First-principles data

With r2SCAN+rVV10, we obtain for orthorhombic antipolar ZrO2 (space group No. 61, Pbca) containing cadmium on 3.12% of its cation sites and charge-balancing oxygen vacancies on 1.56% of its O sites (stress-free, one quasi-random Zr31CdO63 cell) a mean net Bader charge of Cd of 1.33 e, a mean net Bader charge of Zr of 2.69 e and a mean net Bader charge of O of -1.34 e.
Calculations on orthorhombic antipolar ZrO2 (space group No. 61, Pbca) containing cadmium on 9.38% of its cation sites and charge-balancing oxygen vacancies on 4.69% of its O sites (stress-free, one quasi-random Zr29Cd3O61 cell) with r2SCAN+rVV10 yield a mean net Bader charge of Cd of 1.33 e, a mean net Bader charge of Zr of 2.68 e and a mean net Bader charge of O of -1.34 e.
Calculations on a random zinc-blende Cd0.917Zn0.083Te alloy with r²SCAN yield a mean Bader charge per Cd atom of 0.62 e, a mean Bader charge per Zn atom of 0.63 e and a mean Bader charge per Te atom of -0.62 e.
With r2SCAN+rVV10, we obtain for polar orthorhombic (Pca21) Hf0.5Zr0.5O2 with Cd on 6.25% of the cation sites and compensating vacancies on 3.12% of the O sites (stress-free, one quasi-random Hf15Zr15Cd2O62 cell) a mean net Bader charge of Cd of 1.32 e, a mean net Bader charge of Hf of 2.72 e, a mean net Bader charge of Zr of 2.68 e and a mean net Bader charge of O of -1.35 e.